The (100) face of orthorhombic Ge2HfNi (Pmn2_1, orthorhombic) (7.8 Å thick) was studied in DFT-r2SCAN, where its γ_surf equals 1.4 J m-2.